{"compound": "gaseous Pd(O2CH)2", "system": "name: bis(formato)palladium", "method": "ωB97M-V//ωB97X-D3(BJ)", "remark": "not checked against measurements; spin-contaminated", "vertical detachment energy (VDE) of the anion [eV]": 3.77}
{"compound": "gaseous 1,3,5-C6H3F3", "system": "name: 1,3,5-trifluorobenzene", "method": "ωB97M-V//ωB97X-D3(BJ)", "remark": "not checked against measurements; the ion is at best metastable", "vertical detachment energy (VDE) of the anion [eV]": 0.48}
{"compound": "gaseous Fe(CO)4(SMe2)", "system": "name: tetracarbonyl(dimethyl sulfide)iron", "method": "ωB97M-V//ωB97X-D3(BJ)", "remark": "not checked against measurements", "vertical electron detachment energy of the weakly bound anionic fragment complex [eV]": 2.86}
{"compound": "gaseous CoO2", "system": "name: cobalt dioxide", "method": "PBE0-D3(BJ)//ωB97X-D3(BJ)", "remark": "not checked against measurements; the double hybrid and the other functionals disagree; lacks the spin-orbit correction", "vertical detachment energy (VDE) of the anion [eV]": 3.23}
{"compound": "gaseous HfF2", "system": "name: hafnium difluoride", "method": "ωB97M-V//ωB97X-D3(BJ)", "remark": "not checked against measurements", "vertical detachment energy (VDE) of the anion [eV]": 1.04}
{"compound": "gaseous Zr(NMe2)(OH)", "system": "name: (dimethylamido)(hydroxo)zirconium", "method": "B2GP-PLYP-D3(BJ)//ωB97X-D3(BJ)", "remark": "not checked against measurements; spin-contaminated", "vertical detachment energy (VDE) of the anion [eV]": 0.52}
{"compound": "gaseous PtOBr2", "system": "name: dibromooxoplatinum", "method": "ωB97M-V//ωB97X-D3(BJ)", "remark": "not checked against measurements", "vertical detachment energy (VDE) of the anion [eV]": 4.14}
{"compound": "gaseous MnBr3", "system": "name: manganese tribromide", "method": "CCSD(T)//ωB97X-D3(BJ)", "remark": "not checked against measurements; spin-contaminated", "vertical detachment energy (VDE) of the anion [eV]": 5.29}